Calculated properties

- Sc6Ni16Ga7 (space group Fm-3m): r2SCAN elastic constant (C11) 232 GPa, elastic constant (C12) 103 GPa, elastic constant (C44) 69.1 GPa
- Rh₃Mg₂P (space group R3̄m): r2SCAN reflectance (450 nm) 58 %, reflectance (550 nm) 63 %, reflectance (633 nm) 58 %, reflectance (650 nm) 58 %
- Pt₂SbTe₃ (space group P3̄m1): r2SCAN+rVV10 formation energy -0.41 eV/atom
- olivine-type CaYGaO4 (space group Pnma): r2SCAN field gradient Vzz (Ca) 3.82 ×10²¹ V/m², field gradient's asymmetry (Ca) 0.20, quadrupole coupling size (Ca) 3.77 MHz, highest NQR line (Ca) 0.805 MHz, field gradient Vzz (Y) 6.69 ×10²¹ V/m², field gradient's asymmetry (Y) 0.56
- Zn₈Au₃Ca₃ (space group Immm): r2SCAN states at the Fermi level per eV per atom of its element (Ca 3d) 0.57, states at the Fermi level per eV per atom of its element (Au 5d) 0.056, states at the Fermi level per eV per atom of its element (Zn 3d) 0.007
- Li₂CsTeI (space group I4mm): r2SCAN+rVV10 field gradient Vzz (Cs) 0.029 ×10²¹ V/m², field gradient's asymmetry (Cs) 0.00, quadrupole coupling size (Cs) 0.0024 MHz, highest NQR line (Cs) 0.0005 MHz, field gradient Vzz (Li) -0.163 ×10²¹ V/m², field gradient's asymmetry (Li) 0.47
- PuScO₄ (space group R3̄m): r2SCAN+U net magnetic moment 0.50 μB/atom
- CrSrTlCl₆ (space group P3̄1c): r2SCAN+U+rVV10 field gradient Vzz (Cr) -0.144 ×10²¹ V/m², field gradient's asymmetry (Cr) 0.03, quadrupole coupling size (Cr) 0.521 MHz, highest NQR line (Cr) 0.260 MHz, field gradient Vzz (Cl) 11.5 ×10²¹ V/m², field gradient's asymmetry (Cl) 0.37
- ScCu6Al (space group Pm-3): r2SCAN electrons per atom (filled shells, Sc 3d) 2.2, band centre from the Fermi level (filled shells, Sc 3d) -2.57 eV, electrons per atom (filled shells, Cu 3d) 9.7, band centre from the Fermi level (filled shells, Cu 3d) -3.32 eV, electrons per atom (filled shells, Al 3p) 2.8, band centre from the Fermi level (filled shells, Al 3p) -3.96 eV
- ZrCo3B (space group Pm-3m): r2SCAN formation energy -0.27 eV/atom
- YRh4Zn3 (space group P4/mmm): r2SCAN plasma frequency 4.80 eV, rms Fermi velocity 5.40 ×10⁵ m/s, resistivity times mean free path 11.8 ×10⁻¹⁶ Ω m², lowest plasma frequency 4.57 eV, highest plasma frequency 4.91 eV, resistivity times mean free path along best axis 11.6 ×10⁻¹⁶ Ω m²
- Al₂MnTa₃C (space group Fd3̄m): r2SCAN mean Bader charge (Ta) 0.90 e, mean Bader charge (Mn) -1.70 e, mean Bader charge (Al) 0.55 e, mean Bader charge (C) -2.08 e